Crystal & Symmetry & System & Functional & Remark & Result \\
\hline
Mn2ZnC & R3m & (11-20) surface, 4.2 Å film & HSE & - & near-Fermi-level density of states (DOS, window half-width ≈ 0.2 eV) 0.247 states/eV per atom; spin polarization near E$_F$ 8.20 %; max. atomic spin moment m$_s$ 3.234 μB \\
Ca$_3$NiAl$_3$Si$_2$ & P$\bar{6}$2m & - & BLYP & doubtful & near-Fermi-level density of states (DOS, window half-width ≈ 0.2 eV) 0.459 states/eV per atom \\
Au$_6$Ag$_5$Cu (0 0 1) surface & Immm & 6.1 Å film & HSE12s & doubtful & near-Fermi-level density of states (DOS, window half-width ≈ 0.2 eV) 0.321 states/eV per atom \\
Sc$_4$AgCu & P4/mmm & - & HSE & - & near-Fermi-level density of states (DOS, window half-width ≈ 0.2 eV) 0.685 states/eV per atom; spin polarization near E$_F$ 1.71 %; max. atomic spin moment m$_s$ 0.407 μB \\
YbPb & P4/mmm & (110) surface, 5.0 Å film & GGA-PBEsol & doubtful & near-Fermi-level density of states (DOS, window half-width ≈ 0.2 eV) 1.035 states/eV per atom \\
Sc$_4$InAl & - & (11$\bar{2}$0)-cut slab, about 7 Å thick & DFT-LDA & - & near-Fermi-level density of states (DOS, window half-width ≈ 0.2 eV) 1.423 states/eV per atom \\
FeCo5 & P-62m & (10-10) surface, 3.7 Å film & DFT-LDA & - & near-Fermi-level density of states (DOS, window half-width ≈ 0.2 eV) 1.326 states/eV per atom; max. atomic spin moment m$_s$ 2.486 μB \\
AuAgCu2 & Pmmm & (110) surface, 8.8 Å film & r2SCAN+SOC & doubtful & near-Fermi-level density of states (DOS, window half-width ≈ 0.2 eV) 0.394 states/eV per atom \\
Sc4PtAu2Zn & R-3m & (11-20) surface, 4.7 Å film & r²SCAN & - & near-Fermi-level density of states (DOS, window half-width ≈ 0.2 eV) 0.906 states/eV per atom \\
CsCl-type TmCd (1 1 0) surface & Pm$\bar{3}$m & 5.2 Å film & r²SCAN & - & near-Fermi-level density of states (DOS, window half-width ≈ 0.2 eV) 2.944 states/eV per atom; spin polarization near E$_F$ -72.82 %; max. atomic spin moment m$_s$ 1.475 μB \\
ScAuCuGa (1 1 0) surface & F$\bar{4}$3m & 8.9 Å film & HSE & - & near-Fermi-level density of states (DOS, window half-width ≈ 0.2 eV) 0.304 states/eV per atom \\
RhPdNiAl & F-43m & (110) surface, 6.3 Å film & PBEsol+SOC & - & near-Fermi-level density of states (DOS, window half-width ≈ 0.2 eV) 1.054 states/eV per atom; max. atomic spin moment m$_s$ 0.679 μB; max. abs. orbital moment on a single atom 0.069 μB \\
NiVO4 & C2/m & (001) surface, 18.0 Å film & r2SCAN+rVV10 & - & near-Fermi-level density of states (DOS, window half-width ≈ 0.2 eV) 0.190 states/eV per atom; spin polarization near E$_F$ 96.54 %; max. atomic spin moment m$_s$ 1.002 μB \\
LaCoPdSb$_2$ & P4/nmm & - & r2SCAN+rVV10 & - & near-Fermi-level density of states (DOS, window half-width ≈ 0.2 eV) 0.421 states/eV per atom \\
TiTa2 & I4/mmm & (110) surface, 13.9 Å film & PBEsol+SOC & - & near-Fermi-level density of states (DOS, window half-width ≈ 0.2 eV) 1.576 states/eV per atom \\
Y2PdGe & Amm2 & - & HSE12 & - & near-Fermi-level density of states (DOS, window half-width ≈ 0.2 eV) 0.298 states/eV per atom; average electron speed at the Fermi level 4.761 10⁵ m/s \\
ScGe & I41/amd & (001) surface, 10.0 Å film & HISS & - & near-Fermi-level density of states (DOS, window half-width ≈ 0.2 eV) 0.575 states/eV per atom \\
NiCuIn$_4$ (1 0 1) surface & P4/mmm & 14.3 Å film & r²SCAN & doubtful & near-Fermi-level density of states (DOS, window half-width ≈ 0.2 eV) 0.460 states/eV per atom \\
V8Au & I4/mmm & (101) surface, 11.6 Å film & r2SCAN+D3(BJ)-ATM & - & near-Fermi-level density of states (DOS, window half-width ≈ 0.2 eV) 1.160 states/eV per atom \\
NaTiS$_2$ & - & (11$\bar{2}$0)-cut slab, about 10 Å thick, with Ag for the outermost Na & GGA-PBEsol & - & near-Fermi-level density of states (DOS, window half-width ≈ 0.2 eV) 0.541 states/eV per atom \\
TiAlN$_2$ (11$\bar{2}$0) surface & R$\bar{3}$m & 7.2 Å film & GGA-PBEsol & - & near-Fermi-level density of states (DOS, window half-width ≈ 0.2 eV) 0.397 states/eV per atom \\
NbW$_2$S$_3$Te$_3$ & Cm & 2D sheet, 1 layer & TASK & - & near-Fermi-level density of states (DOS, window half-width ≈ 0.2 eV) 0.375 states/eV per atom \\
SrNiCu$_2$Ga$_4$ & R$\bar{3}$m & - & DFT-LDA & - & near-Fermi-level density of states (DOS, window half-width ≈ 0.2 eV) 0.361 states/eV per atom \\
δ-Cr (0 0 1) surface & - & 12.9 Å film & HSE & - & near-Fermi-level density of states (DOS, window half-width ≈ 0.2 eV) 0.648 states/eV per atom \\